Calculated properties

Compound, Symmetry, Case, Method, Result
HfTi3Cr2Si4, "Amm2, #38", -, DFT-PBEsol, D(E) averaged from about 0.4 eV below to about 0.4 eV above E_F 0.597 states/eV per atom; largest normal-mode wavenumber at the simulation cell's Brillouin-zone center 500.6 cm⁻¹
W3Pd13, Amm2, "Hf substituting for W (next to 11 Pd and 1 W), 1 in 6", TM, D(E) averaged from about 0.4 eV below to about 0.4 eV above E_F 0.743 states/eV per atom
Ni6AuZn5, "P2/m, #10", -, optB86b-vdW, D(E) averaged from about 0.4 eV below to about 0.4 eV above E_F 0.441 states/eV per atom
PdGeTe, "P2_13, #198", "neutral Ge-on-Pd antisite (GePd), calculated in a cell of 24 atoms", DFT-PBEsol, D(E) averaged from about 0.4 eV below to about 0.4 eV above E_F 0.348 states/eV per atom